Computed values

Q: What does PET-OMat-S (machine-learned potential) give for ordered WGe0.5Si0.5O4 in Cmm2 (remark: without LO-TO splitting)?
A: The highest-frequency Γ mode without LO–TO splitting is 827 cm⁻¹.

Task: estimate the PBEsol result for InBPAs in Pm.
Answer: volume per atom 19 Å^3/atom